Computed values

W3Re (R-3m) was studied in DFT (PBEsol), where its average volume per atom equals 15.4 A^3/atom. LaIn<sub>3</sub> (No. 221) was studied in DFT (PBEsol), where its bulk modulus B equals 59 GPa.